Simulation summary

an O vacancy in amorphous In-Ga-Zn oxide (In:Ga:Zn = 1:1:2), 162-atom sample no. 3, Fermi level at the conduction band minimum, against ½O2 by HISS (remark: a learned potential made the glass; not checked against measurements) → sum of the lowest formation energy and the long-range migration barrier, charge +2 4.70 eV